Simulation summary

- Se₃Sn₂Te (P3m1): r2SCAN+rVV10 density 6.155 g/cm³, mean distance to the nearest neighbour 2.833 Å, lattice constant a 3.892 Å, lattice constant c 12.38 Å, mean distance from the Sn site to its 6 nearest neighbours 2.929 Å